Computed values

| Compound | System | Theory | Remark | d_TS(H–O) of the bond formed in the reaction [Å] | d_TS(O–Si) of the bond formed in the reaction [Å] | O–H separation at the saddle point for the bond that breaks [Å] | O–Si separation at the saddle point for the bond that breaks [Å] | Lower bound on the imaginary frequency of the transition state [1/cm] |
|---|---|---|---|---|---|---|---|---|
| model SiOCH: methylated a-SiO2, 2.8 Si-CH3 nm⁻², 1.4 OH nm⁻² | reaction nPrCOOH → C4H7O2* + H* (by O-H scission, opening one of the surface's Si-O bonds; nPrCOOH = butanoic acid), lateral cell area: 1.45 nm² | r²SCAN+rVV10 | one patch of a glass that a learned potential made; the slab may have a lower form | 1.24 | 1.86 | 1.17 | 1.86 | 864 |